Q: What does r²SCAN give for Mg3Ni8Sn in R3m?
A: The mean atomic volume is 13.0 Å³/atom.